Calculated properties

| Compound | Symmetry | Case | Method | Remark | Result |
|---|---|---|---|---|---|
| Pt (111), bare | - | MoO2Cl2 adsorbed on a full inhibitor layer of trimethoxy(propyl)silane (bound by Si(nPr)(OMe)3 → SiC6H15O3* + ½ H2; 1.8 per nm²), 1.67 nm² of surface per supercell | r2SCAN+rVV10 | not checked against measurements | non-dissociative adsorption energy (negative if bound) -0.59 eV |
| aqueous cleavage of the Si-O bond of Si(CH3)2-O in the ring Si(CH3)2O(SiH2O)2 (a cluster model of a low-k organosilicate) by water | - | +3 explicit H2O, pure H2O, direct, no adduct | ωB97M-V/C-PCM//B3LYP-D4 | this method missed its lab check; the change with temperature is unreliable | log10 of the pseudo-first-order Eyring rate constant per bond in s⁻¹ at 80 °C in pure water -9.6; log10 of the pseudo-first-order Eyring rate constant per bond in s⁻¹ at 160 °C in pure water -7.0 |
| substitutional N on the O site in amorphous Ga-Zn-O (Ga:Zn = 2:1) | - | charge +1, as N bonded to an O, with O bonded to Zn at 1.95 Å, Ga at 1.99 Å, and N bonded to Ga at 1.91 Å, Ga at 1.94 Å, Zn at 2.09 Å | r²SCAN | a learned potential made the glass | O–N bond distance 1.535 Å; harmonic wavenumber of the highest localised defect vibration (host immobilised) 754 cm^-1; q_Bader of that O -0.88 e; q_Bader of that N -0.93 e |
| tetragonal Al3 Ru2 | I4/mmm | substitutional Co on the Al site (Co(Al)), Al 2a site | PBEsol + defect scattering theory | not checked against measurements; it's magnetic in only some functionals | Δρ0,avg/c in the dilute limit 62.9 μΩ cm per at.% |
| 4H-SiC:N (P63mc, [N] = 3.0×10²¹ cm⁻³, 6.25% of C sites) | - | periodic neutral impurity centers of 3m symmetry, pseudo-cubic site with a first shell of 4 Si, pristine r2SCAN lattice vectors, non-SOC calculation | HSE06 on r2SCAN geometries | this method missed its lab check; another form is close in energy, and other methods may prefer it | m*_opt (undoped host, rigid bands, same electron concentration) 0.497 m_0; rigid-band unscreened plasma energy of the pristine host at equal electron density 2.90 eV |
| dissociation of adsorbed TiBr3 into adsorbed TiBr2 and Br on the N/Ti-terminated TiN(100) surface | - | - | harmonic transition-state theory on optB88-vdW//rev-vdW-DF2 | the same calculation in rev-vdW-DF2 missed its lab check on barriers | log₁₀ of the forward rate constant kf (s⁻¹) at 200 °C 5.2; log₁₀ of the forward rate constant kf (s⁻¹) at 300 °C 6.5; log₁₀ of the forward rate constant kf (s⁻¹) at 400 °C 7.4; log10 of the backward rate constant in site⁻¹ s⁻¹ at 300 °C and unit coverages 9.9 |
| the reaction SiCl2I2* → SiCl2I* + I* on Si-terminated NiSi2(111) | - | - | rev-vdW-DF2 | - | length of the breaking Si-I bond in the transition state 2.52 Å; imaginary frequency of the transition state (magnitude, rigid slab) 94 cm^-1; q_ads(TS), net Bader charge -0.17 e; ΔZPE‡ (forward) -0.02 eV |
| an isolated pair of neutral K and Sc atoms | - | lowest electronic state found, relative to the separate atoms | scalar-relativistic MP2 | not checked against measurements | two-body interaction energy at 2 Å separation 3.405 eV; two-body interaction energy at 2.2 Å separation 2.158 eV; two-body interaction energy at 2.4 Å separation 1.485 eV; two-body interaction energy at 2.6 Å separation 1.094 eV; two-body interaction energy at 2.8 Å separation 0.864 eV |
| Si–N bond cleavage in Si(CH3)(NH2)2-NHSiH3 (a cluster model of SiCN) by HF in aqueous solution | - | microsolvated by 3 extra waters, 1 mol/L etchant, associative route | ωB97M-V/SMD//B3LYP-D4 | this method missed its lab check; in ωB97M-V/SMD it lies below a neighboring minimum, so is no barrier from that side | free energy ΔG at 25 °C of transition state 5 (transfer of hydrogen) relative to the free reactants -5.6 kJ/mol |
| reaction WSCl4(g) + e⁻ → WCl4⁺(g) + S(g) + 2e⁻ | - | - | r2SCAN-D4//ωB97X-D3(BJ) | not checked against measurements | 0 K thermochemical limit for the reaction 12.23 eV |
| neutral complex [Fe(C4H3O6)(H2O)3] in water | - | octahedral, sextet, ligand bound by 1 alcohol O and 2 carboxyl O, protonated at alcohol O; ligand, in any protonation state: L-tartrate | ωB97M-V/SMD//B3LYP-D4 with no outer waters | - | Wiberg bond order from Fe to the ligand's alcohol O 0.59; minimum Wiberg bond order between Fe and a carboxyl O of the ligand 0.29; largest Wiberg bond index between Fe and a carboxyl O of the ligand 0.31; Fe–Ow Wiberg bond index (min) 0.16; largest Fe–O(water) Wiberg bond index 0.19 |
| zinc blende InP | F-43m | substitutional Si on the In site adjacent to a P antisite on the In site (Si(In)–P(In)), charge +1, Cs symmetry, local vibrational mode: the 10th highest of 10 found about its light atoms, in a phonon gap | r²SCAN | the defect has a further local mode, which wasn't calculated; further local modes may be missing | fraction of the mode's kinetic energy localized on the defect's P atom 0.24; kinetic-energy fraction of the mode carried by the higher-contributing of 2 P atoms 2.29 Å from the defect's P 0.15; mode KE fraction on one nearby In 0.11; fraction of the mode's kinetic energy on a P atom 2.29 Å from the defect P (smaller fraction of 2 such atoms) 0.04; fraction of the mode's kinetic energy on one P atom 2.27 Å from the defect P atom 0.03; vibration angle of the defect's P atom from a ⟨111⟩ direction 4 deg |
| CaIrIn4 | Pmma | r2SCAN structure, axes b < c < a | r²SCAN | - | areal ballistic conductance for transport normal to the (111) plane 0.283 ×10¹⁵ S/m² |
| the aqueous cleavage of the In-As bond of In(OH)2(H2O)-AsH2 (a cluster model of InAs) by water (helped by NH3) | - | 3 further explicit waters, etchant at 1 mol/L, a path on which the metal first binds the new group | ωB97M-V/SMD//B3LYP-D4 | this method missed its lab check; in ωB97M-V/SMD it lies below a neighboring minimum, so is no barrier from that side; includes the metal's uptake of water; the metal may hold too few waters | free energy of the In–As bond-breaking transition state TS4 relative to the isolated reactants at 25 °C 41.5 kJ/mol |
| surface reaction CHCHCHC* + O* ⟶ CCHCHC* + OH* on the Rh(211) slab | - | - | optB88-vdW//rev-vdW-DF2 | the same calculation in rev-vdW-DF2 missed its lab check | barrier height from the separately adsorbed reactants 1.22 eV |
| H_i point defect near the interface of a-Al2O3 on a-In3GaZn2O8 | - | depth of 2.8 Å in amorphous In3GaZn2O8 from interface 1, 1 O neighbor(s) in charge state +1, 1 In and 1 Zn neighbor(s) in charge state -1, EF = E_VBM of a-In3GaZn2O8, referenced to molecular H2 | r²SCAN | one site in one model; its depth differs with its charge; not checked against measurements | ΔEf, charge state +1 -1.83 eV |
| aqueous-phase Si–F scission of Si(OH)3-F by NH3 | - | microsolvated by 3 extra waters, 1 mol/L etchant, associative route | r2SCAN-D4/SMD//B3LYP-D4 | this method missed its lab check | relative Gibbs energy of the pre-reactive complex (25 °C, separated reactants as zero) 4.9 kJ/mol; Gibbs free energy change at 25 °C from the separated reactants to transition state 1 (Si-N bond-forming step) 35.3 kJ/mol; free energy ΔG of the reaction intermediate referenced to infinitely separated reactants (adduct, 25 °C) 16.9 kJ/mol; ΔG(isolated reactants → transition state 2) for cleavage of the Si–F bond at 25 °C 62.1 kJ/mol; free energy of the product complex with respect to the isolated reactants at 25 °C 55.1 kJ/mol |
| substitutional Rh at the Cu site 1.0 Å below the Al-terminated θ-CuAl2(001) surface | - | - | RPBE on rescaled rev-vdW-DF2 geometries | the same calculation in rev-vdW-DF2 missed its lab check on pure metals | substitution energy E_sub (Rh on the Cu site, elemental solid reference states) -1.87 eV; ΔE_seg (this site minus the equivalent site at 3.5 Å depth) -0.11 eV |
| gas-phase ion-pair dissociation e⁻ + MoClBr3 → MoBr3⁺ + Cl⁻ + e⁻ | - | - | r2SCAN-D4//ωB97X-D3(BJ) | not checked against measurements | 0 K thermochemical limit for the reaction 8.56 eV |
| zinc blende GaN with Gd on 33.3% of the cation sites | - | stress-free, one quasi-random Ga32Gd16N48 cell | r2SCAN+rVV10 | not checked against measurements | unit-cell parameter a 4.756 Å |
| Hf2Si2O5N2 in non-crystalline form | - | reaction Si-N + H2O → Si-OH + H-N of one molecule with one Si-N bond, one representative scissile bond of 1.7 Å making angles of 122° and 123° at N, first shells: 2 O and 2 N around the attacked Si, 3 Si around the leaving N | r2SCAN+rVV10 | barely checked against measurements; a learned potential made the glass; other bonds change too; probably about 0.2 eV too low, to judge by coupled cluster on molecules; the search is unsure in glasses with a metal; the highest of 2 saddles; the attacked bond doesn't fully break; a higher saddle may lie on the way | TS energy (relative to the isolated molecule and bare glass) 1.22 eV |
| reaction Ni(Me-amd)* → Ni* + Me-amd* on Ni/Si-terminated NiSi(111) | - | Me-amd: N,N'-dimethylacetamidinate | RPBE//rev-vdW-DF2 | this method puts whole depositions too far uphill | reaction energy with each species adsorbed separately 0.15 eV |
| amorphous InGaZnO4 (cooled at 3 K/ps) | - | O atom (bonded to 1 In, 1 Ga and 2 Zn; 3.10 Å from the defect) at an O vacancy holding one H (charge -1; as H on metal; the missing O was bonded to 2 In, 1 Ga and 1 Zn; nearest metals Zn at 1.7 Å, Ga at 1.7 Å, In at 2.0 Å, In at 2.3 Å and Zn at 3.2 Å) | HSE06 on r2SCAN geometries | such values missed their lab check; a learned potential made the glass; it may ionize in a larger cell; metals trap two of the electrons, and in HSE06 such forms are almost never as stable as charge +1 | ¹⁷O quadrupole coupling constant (C_Q) 3.26 MHz |
| LaF3(0001) | - | reaction La* + 3 F* + 2 Al(CH3)3(g) → La vacancy + LaF(CH3)2(g) + 2 AlF(CH3)2(g) at a top La atom (originally bonded to 9 F), 1.33 nm² cell | rev-vdW-DF2//r2SCAN+rVV10 | r2SCAN+rVV10 missed its lab check on which materials etch | overall reaction energy per removed atom 6.76 eV |
| Cu2O(100) model of the Cu native oxide, with 5.6 bridging OH sites per nm² | - | reaction O-[C3H9Si]* + HfCl4 → O-HfCl3* + [C3H9Si]Cl at a full inhibitor layer of (dimethylamino)trimethylsilane (bound by SiMe3(NMe2) + H* → SiC3H9* + C2H7N; 2.8 per nm²), 1.43 nm² of surface per supercell | HSE06-D3(BJ)//r2SCAN+rVV10 | not checked against measurements | ETS relative to the separated reactants 1.89 eV; ETS − EIS, with the adsorbed state as initial state (IS) 2.38 eV |
| In-Ga-Zn oxide (amorphous, 1:1:2 metal atomic ratio) | - | O atom (bonded to 2 In and 1 Zn at 2.00 to 2.05 Å), pristine structure from quench run 5 | r²SCAN | such values missed their lab check; a learned potential made the glass; the sign means little, as η is near 1 | ¹⁷O quadrupole coupling constant (C_Q) 2.61 MHz; ηQ 0.90 |
| tetragonal O4 Sn1 Zn2 | P4_122 | substitutional Au on the Zn site (Au(Zn)), Wyckoff position 4c, coordinated by 4 O at an average distance of 1.99 Å | HSE06 | spin-orbit coupling matters here, and is left out; less sure for a partly filled d or f shell; the host's gap may be too narrow | E(1+/0) - E_VBM 0.82 eV; E_CBM - E(1+/0) 2.51 eV; E(0/1−) - E_VBM 2.05 eV; E_CBM - E(0/1−) 1.28 eV |
| dissociation of adsorbed CH3N into adsorbed CH3 and N on Hf/N-terminated HfN(100) | - | - | optB88-vdW//rev-vdW-DF2 | not checked against measurements; the program warned about an electronic state | reaction energy with each species adsorbed separately 0.38 eV |
| monoclinic Al3 N4 Y1 | Cm | W interstitial defect (W(i)), ordered alloy | r²SCAN | this charge state isn't settled | distance between W and its nearest neighbor N in the +4 charge state 1.87 Å; distance between W and its nearest neighbor N in the 0 charge state 1.83 Å; distance between W and its nearest neighbor N in the -1 charge state 1.87 Å |
| monoclinic ZrO2(-111) with 4.5 bridging OH nm⁻² | - | etch step *Zr + *OH + HF(g) + NH3(g) → *Zr-F + H2O(g) + NH3(g) (HF turning OH into H2O, with NH3 as the proton's relay), periodic surface cell, 1.33 nm² in area | r2SCAN+rVV10 | - | Zr-F distance of the newly formed bond in the product 1.98 Å |
| a-In-Ga-O (cation ratio In:Ga = 1:1) | - | O atom (bonded to 1 In and 3 Ga; 2.56 Å from the defect) at interstitial H (charge -1; as H on metal; nearest metals Ga at 1.6 Å, Ga at 2.0 Å, Ga at 2.8 Å, In at 3.2 Å and In at 3.2 Å) | LAK on r2SCAN geometries | such values missed their lab check; a learned potential made the glass; usually not the lowest form at this charge | ¹⁷O quadrupole coupling constant (C_Q) 3.40 MHz |
| gas-phase dissociative electron attachment e⁻ + Se(iPr)2 → Se(iPr)⁻ + iPr | - | - | B2GP-PLYP-D3(BJ)//ωB97X-D3(BJ) | not checked against measurements | 0 K thermochemical limit for the reaction 0.69 eV |